Sc₇Rh₃ (space group #186) | r²SCAN | ⟨V_Bader⟩(Sc) 14.9 Å³ | ⟨V_Bader⟩(Rh) 34.4 Å³
Sr₃Pd₂Zn₉ (space group #71) | r²SCAN | Vzz(Pd) 6.06 ×10²¹ V/m² | EFG asymmetry (Pd) 0.15 | magnitude of CQ(Pd) 96.8 MHz | highest-frequency Pd NQR line 28.9 MHz
Cs₂TcI₂Br₄ (space group #139) | r²SCAN+rVV10 | me* (∥ ab) 4.5 m_0 | effective electron mass in the c direction 13 m_0
C₈H₈BrNOTe (space group #15) | r²SCAN+rVV10 | average C Bader charge 0.00 e | average H Bader charge 0.06 e | average O Bader charge -0.64 e | average N Bader charge -0.37 e | average Te Bader charge 1.03 e | average Br Bader charge -0.51 e
C₁₂H₄Br₄O₂ (space group #14) | r²SCAN+rVV10 | energy above hull (E_hull) 312 meV/atom | crystal binding energy relative to isolated atoms 5.16 eV atom⁻¹ | theoretical density 2.65 g/cm3
DyPtP (space group #187) | r²SCAN | ΔHf -1.53 eV atom⁻¹
MnCoRuSb (space group #216) | r²SCAN | Sb 5s electron count per atom (filled states) 1.5 | Sb 5s-band center vs. EF (occupied states) -11.19 eV | Sb 5p electron count per atom (filled states) 3.5 | Sb 5p-band center vs. EF (occupied states) -5.15 eV
Pd₈Au₂Se (space group #44) | r²SCAN | resistivity–mean free path product along the worst axis 24.5 ×10⁻¹⁶ Ω m²
Pd2PtBi (space group P4/mmm) | r²SCAN | Re εr at 633 nm wavelength 11 | imaginary part of the dielectric constant at a wavelength of 633 nm 46
AgZn₂Ga (space group #160) | r²SCAN | interband contribution to ε2 at 0.5 eV 138 | interband contribution to ε2 at 0.75 eV 92 | interband contribution to ε2 at 1 eV 51 | interband contribution to ε2 at 1.25 eV 28 | interband contribution to ε2 at 1.5 eV 19 | interband contribution to ε2 at 2 eV 26
Ba₃Pd₂Bi₇ (space group #65) | r²SCAN+rVV10 | Ba 5p electron count per atom (filled states) 6.0 | Ba 5p-band center vs. EF (occupied states) -14.06 eV | Pd 4d electron count per atom (filled states) 9.4 | Pd 4d-band center vs. EF (occupied states) -3.26 eV | Bi 6s electron count per atom (filled states) 1.9 | Bi 6s-band center vs. EF (occupied states) -10.98 eV
CoPd3 (space group I4/mmm) | r²SCAN | reflectivity for light of wavelength 450 nm 65 % | reflectivity for light of wavelength 550 nm 68 % | reflectivity for light of wavelength 633 nm 69 % | reflectivity for light of wavelength 650 nm 69 %